{"formula": "dissociation of adsorbed HI into adsorbed H and I on Rh(111) with 3.0 preadsorbed PF3 per nm²", "case": "1.01 nm² cell", "xc": "rev-vdW-DF2", "remark": "the saddle is mainly another motion than the bond's breaking", "iodine-hydrogen distance in the activated complex (bond being broken) [Å]": 1.67, "magnitude of the imaginary vibrational wavenumber at the saddle point, slab kept rigid [1/cm]": 232, "net Bader charge of the adsorbate at the transition state [e]": 0.24, "change in forward activation energy on including zero-point energy [eV]": -0.03}
{"formula": "the reaction HCOOH* → HCO* + OH* on Mo(321) precovered with 9.0 CO per nm²", "case": "1.11 nm² cell", "xc": "rev-vdW-DF2", "remark": "not checked against measurements; the surface itself rearranges; the layer rearranges into a higher form than its reference, and a lower one may exist; the layer has a lower arrangement that the search missed; the search may have missed a lower arrangement of the layer", "energy of reaction with all species adsorbed separately [eV]": -1.20}
{"formula": "amorphous In-Zn oxide (In:Zn = 2:1)", "case": "O atom (bonded to 4 In at 2.08 to 2.19 Å), defect-free, quenched sample 8", "xc": "HSE06 on r2SCAN geometries", "remark": "such values missed their lab check; a learned potential made the glass", "oxygen-17 quadrupolar coupling C_Q [MHz]": -2.42}
{"formula": "the reaction CH2CHNH2* → CHCHNH2* + H* on Co/Si-terminated CoSi2(110)", "xc": "rev-vdW-DF2", "remark": "this method missed its lab check", "activation barrier relative to the adsorbed reactant [eV]": 0.91, "Ea,app (from the gas-phase reactant) [eV]": -0.62}
{"formula": "amorphous indium gallium zinc oxide with an atomic ratio of In:Ga:Zn = 2:3:1", "case": "O atom (neighbours Ga at 1.91 Å (which has 5 O), In at 2.05 Å (5 O), In at 2.05 Å (5 O)), defect-free, quenched sample 4, 1 eV broadening, energy scale calibrated to ZnO's measured peak", "xc": "r2SCAN with half a core hole", "remark": "such values missed their lab check; a learned potential made the glass", "O K-edge onset energy (σ = 0.25 Mb) [eV]": 531.66, "centre of gravity of the oxygen K-edge X-ray absorption spectrum over 528–548 eV [eV]": 538.87, "E_peak (O K-edge XAS, peak 1 of 3) [eV]": 533.5, "position of the 2nd of 3 oxygen K-edge absorption peaks [eV]": 539.2, "energy position of peak 3 of 3 in the O K-edge absorption spectrum [eV]": 546.0}
{"formula": "monoclinic ZrO2", "case": "Cl–Ge defect pair (Cl_O–Ge_Zr), charge 0, spin 1/2, on the O site with 3 Zr at a mean 2.09 Å, about C1 symmetry, nucleus: Cl with 1 Ge at 2.43 Å, 2 Zr at 2.44 to 2.53 Å and 2 O at 2.71 to 2.72 Å, part of the defect, 2.43 Å from the atom with the most spin", "xc": "PBEsol on HSE06 geometries", "remark": "this charge is never the stable one; the isotropic part lacks core polarization; in a test radical the isotropic part was over 25% off the all-electron value", "³⁵Cl isotropic hyperfine coupling constant [MHz]": 80.1, "b(³⁵Cl) (with A∥ = a + 2b) [MHz]": 13.2}
{"formula": "amorphous In-Ga-Zn oxide (In:Ga:Zn = 2:1:1)", "case": "Zn atom (neighbours O at 1.94, 2.05, 2.16 and 2.19 Å; H at 1.66 Å; nearest metal In at 3.09 Å; 1.66 Å from the defect) at an O vacancy holding one H (charge -1; as H on metal; the missing O was bonded to 1 In, 1 Ga and 1 Zn; nearest metals Ga at 1.5 Å, In at 1.8 Å, Zn at 2.1 Å, In at 3.6 Å and In at 3.6 Å)", "xc": "LAK on r2SCAN geometries", "remark": "such values missed their lab check; a learned potential made the glass; it may ionize in a larger cell; metals trap two of the electrons, and in HSE06 such forms are almost never as stable as charge +1", "⁶⁷Zn C_Q [MHz]": -28.5, "asymmetry ηQ of the quadrupole coupling tensor": 0.89}
{"formula": "amorphous Si3N4 with 4.3 NH2 and 4.3 NH per nm²", "case": "etch step (*N)3SiF + HCl(g) → (*N)2SiClF + *NH (HCl breaking the Si-N back bond), at the Si that starts bonded to F at 1.60, N at 1.73, N at 1.76 and N at 1.78 Å, whose 1.73 Å bond breaks, 1.16 nm² cell", "xc": "rev-vdW-DF2//r2SCAN+rVV10", "remark": "r2SCAN+rVV10 missed its lab check on barriers; a higher saddle may lie on the way; a lower path may exist; a proton is already shared or passed in the adsorbed state; its edge-sharing tetrahedra may be unusually reactive; one patch of a glass that a learned potential made; one site of one small amorphous model; the surface is metastable, as it has a lower form", "E_act (adsorbed reactants → TS) [eV]": 1.53}